Simulation summary

Calculations on YCuZnP2 [#156] with r2SCAN yield a calculated E_gap of 0.18 eV.